Formula	Space group	Theory	Remark	Atomic volume [Å^3/atom]
trigonal S6 Ta2 V1	P-31m, trigonal	r2SCAN+D3(BJ)	doubtful	19
rhombohedral Te3 W4	R-3m, rhombohedral	r2SCAN+D3(BJ)	-	20